Formula	Space group	Functional	Undoped Seebeck coefficient with scattering by density of states (600 K) [μV/K]	Undoped Seebeck coefficient with scattering by density of states (900 K) [μV/K]
CaSe3Sn2	Immm, No. 71	HSE06 + spin-orbit coupling	351	262